Calculated properties

Task: estimate the r2SCAN + defect scattering theory result for the Al_Au defect in Au [Fm-3m].
Answer: specific residual resistivity (dilute limit) 1.84 μΩ cm per at.%

Task: estimate the DFT-PBEsol result for the step running along [0-11] that results from misorientation towards (100) on the (211) surface of Mo [Im-3m] (obtained from the unreconstructed stepped (833) surface with single-layer steps and 9.9 Å terraces).
Answer: decrease in step formation energy per step period upon structural relaxation 71 meV, number of missing neighbors within 3.25 Å per step period, in excess of those of the terraces 0.67, step-edge repeat length 4.42 angstrom and height of the surface step 1.28 angstrom

Task: estimate the scalar-relativistic r2SCAN result for an isolated Mo⁰–Cd⁰ atom pair (energetically lowest electronic state obtained).
Answer: energy of the HOMO with the atoms 0.35 Å apart -4.75 eV, energy of the HOMO with the atoms 0.4 Å apart -4.13 eV, energy of the HOMO with the atoms 0.45 Å apart -4.11 eV, energy of the HOMO with the atoms 0.5 Å apart -5.03 eV, energy of the HOMO with the atoms 0.6 Å apart -4.17 eV and energy of the HOMO with the atoms 0.7 Å apart -3.31 eV

Task: estimate the rev-vdW-DF2 result for the band of the symmetric Si-Cl stretch of Cl bonded to Si (mixed with the Si-Si stretch of SiH bonded to two Cl and Si; one mode per cell) at the reacting site after the step SiHCl3(g) → SiHCl2* + Cl* (at two bonded surface atoms (bare Si and bare Si)) on otherwise H-covered Si(110) (1.3 nm² cell) (remark: the product may have lower forms).
Answer: harmonic vibrational frequency 508 cm^-1

Q: What does r2SCAN-D4//ωB97X-D3(BJ) give for the gas-phase dissociative electron attachment e⁻ + SiMe2(OiPr) → SiMe2⁻ + OiPr (remark: not checked against measurements)?
A: The 0 K thermochemical threshold energy is 3.27 eV.

Q: What does ωB97M-V//ωB97X-D3(BJ) give for the reactant complex of the gas-phase ligand exchange MoH2Cp2 + Al(CH3)3 → MoH2(CH3)Cp + Al(CH3)2Cp (calculated as a singlet) (remark: not checked against measurements)?
A: The 298 K enthalpy referenced to the isolated reactants is -71.5 kJ mol⁻¹.

Task: estimate the DFT-r2SCAN result for the F_As defect in zinc-blende GaAs [F-43m] (charge +2, atom: Ga with 1 F at 2.06 Å and 3 As at 2.42 to 2.49 Å, 2.1 Å from the defect).
Answer: Ga Bader charge q (ground state) 0.87 e and shift in the QTAIM atomic charge of Ga from its value in the defect-free crystal 0.20 e

Q: What does r2SCAN+rVV10//rev-vdW-DF2 give for Ir(211): cyclo[CH₂CH₂CH₂CH₂CH₂CH₂CHCH]* → cyclo[CH₂CH₂CH₂CHCH₂CH₂CHCH]* + H* (remark: not checked against measurements)?
A: The surface reaction energy ΔE, each adsorbate in its own cell is -0.49 eV.

Task: estimate the HSE06 on r2SCAN geometries result for an O atom (bonded to 1 In, 1 Ga and 1 Zn; to 1 In, 1 Ga and 2 Zn without the defect; 2.55 Å from the defect) at an O vacancy (charge 0; the missing O was bonded to 2 In and 1 Ga; nearest metals In at 1.5 Å, In at 2.0 Å, Ga at 2.9 Å, Ga at 3.2 Å and In at 3.2 Å) in low-density amorphous InGaZnO₄ (5.53 g/cm³) (remark: such values missed their lab check; a learned potential made the glass).
Answer: C_Q(¹⁷O) 5.07 MHz

Task: estimate the RPBE on r2SCAN geometries result for fluorine interstitial at a coherent twin boundary (CTB) lying on (112) in W [Im-3m] (remark: not checked against measurements; may not be converged with the cell's size).
Answer: E_seg at the most favorable fault site, negative for attraction to the fault -1.371 eV

Q: What does r2SCAN+rVV10 give for the reaction Si-H + HBr → Si-Br + H2 of one molecule with one Si-H bond in a-SiCN:H with 39 at.% H (modeled as Si₃₆N₂₂C₂₈H₅₄) (at one 1.47 Å bond picked as typical, with the attacked Si bonded to 1 H and 3 N, and the leaving H to 1 Si, at the transition state) (remark: the glass is a bond-switching model)?
A: The Bader charge on the attacked Si atom is 2.97 e, the partial charge (Bader) on the leaving H is -0.19 e, the AIM charge on the bromine atom from the reactant molecule is -0.63 e and the net atomic charge of the transferred H from Bader analysis is 0.08 e.

Task: estimate the optB86b-vdW result for an antiparallel bilayer of MgCl2 on H-MoTe2 midway between AbA BaC and AbA CbA stacking (registry given bottom first, anions in caps, strained to a shared lattice constant a) (remark: not checked against measurements).
Answer: dipole potential step (upper vacuum relative to lower vacuum) 163.4 mV

Q: What does DFT-HSE06 give for an O atom (bonded to 3 Al at 1.78 to 1.89 Å; 5.5 Å into the amorphous Al2O3 from the interface) in a stack of a-Al₂O₃/a-SiO₂ stack (remark: one small model of the interface)?
A: The ground-state IAO charge of O is -0.88 e.

Task: estimate the DFT-PBEsol result for TiO₂ in the rutile structure with Al on 2 of the Ti sites and 1 O site left vacant in 8 formula units (film orientation: (001), biaxial strain: +1%, space group: Cm, configuration: lowest in energy found, axes: ideal rutile with a ≤ b, conditions: single domain, 0 K, fixed strain) (remark: the same calculation in r2SCAN+rVV10 missed its lab check; undoped rutile TiO2 comes out much too soft).
Answer: effective out-of-plane k value over ±1 MV/cm 80.1, out-of-plane polarization change ΔP⊥ under a field of 1 MV/cm applied in the stiffer sense 6.56 μC/cm² and out-of-plane energy storage density at 1 MV/cm (stiffer polarity) 3.17 J/cm³

Task: estimate the PBEsol + Boltzmann transport with a constant mean free path result for Rh₇La₂ [R-3m] (r2SCAN-relaxed structure) (remark: not checked against measurements).
Answer: transverse ordinary magnetoresistance Δρ/ρ0 (three-axis mean, B × mean free path = 100 T·nm) 5.6 %, transverse ordinary magnetoresistance Δρ/ρ0 (three-axis mean, B × mean free path = 1000 T·nm) 93 %, longitudinal Lorentz-force magnetoresistance Δρ/ρ0 (three-axis mean, B × mean free path = 100 T nm) 2.8 % and longitudinal Lorentz-force magnetoresistance Δρ/ρ0 (three-axis mean, B × mean free path = 1000 T nm) 32 %

Q: What does transition-state theory on r2SCAN+rVV10 give for the reaction [CH3O]* + Ru(EtCp)2 → EtCp* + [CH3O]Ru(EtCp)* (Ru(EtCp)2 = bis(ethylcyclopentadienyl)ruthenium) at a full inhibitor layer of trimethoxy(phenyl)silane (bound by SiPh(OMe)3 → SiC8H11O2* + CH3O*; 1.1 per nm²), less one molecule per cell, on bare (100) face of TiN (10 Pa gas pressure, 1.78 nm² cell) (remark: not checked against measurements; an unconfirmed saddle; its electronic state is in doubt; with estimated vibrations)?
A: The log10 of the pre-exponential factor for the reaction from the adsorbed state in s⁻¹ at 250 °C is 13.5 and the log k (base 10, k in s⁻¹) for the surface reaction from the adsorbed state at 250 °C is -12.2.